{"formula": "SiTeZr", "sg": "P4/nmm, No. 129", "xc": "r2SCAN+rVV10", "mean linear thermal expansion (100 K) [ppm/K]": 8.8, "mean linear thermal expansion (200 K) [ppm/K]": 12.0, "mean linear thermal expansion (300 K) [ppm/K]": 12.9, "mean linear thermal expansion (400 K) [ppm/K]": 13.3, "mean linear thermal expansion (500 K) [ppm/K]": 13.5, "mean linear thermal expansion (700 K) [ppm/K]": 13.9}